* melt-quenched amorphous Ti0.75Ta0.25Ox: r²SCAN+rVV10 (remark: a learned potential made the glass) average Born effective charge of O -2.62 e, average Born effective charge of Ta 6.52 e, average Born effective charge of Ti 5.29 e
* melt-quenched amorphous Zr-La-O-N (cation ratio Zr:La = 54:46, N/(N+O) = 0.11): r²SCAN+rVV10 (remark: a learned potential made the glass) average Born effective charge of La 4.24 e, average Born effective charge of N -3.24 e, average Born effective charge of O -2.66 e, average Born effective charge of Zr 4.85 e
* melt-quenched amorphous Ge–As–Se (7 at.% Ge, 15 at.% As and 78 at.% Se): r²SCAN+rVV10 (remark: a learned potential made the glass) average Born effective charge of As 1.63 e, average Born effective charge of Ge 2.42 e, average Born effective charge of Se -0.52 e
* melt-quenched amorphous Ge–Sb–Se (29 at.% Ge, 14 at.% Sb and 57 at.% Se): r²SCAN+rVV10 (remark: a learned potential made the glass) average Born effective charge of Ge 2.31 e, average Born effective charge of Sb 2.41 e, average Born effective charge of Se -1.77 e